Calculated properties

crystal  space group  functional  remark  formation energy from the elements [eV/atom]
TiMoCu₂Ge₄  No. 99  DFT-PBEsol  -  -0.3
Au2HgSnS3Te  Cm  PBEsol+D3(BJ)  doubtful: it includes the strain energy of another functional's geometry  -0.1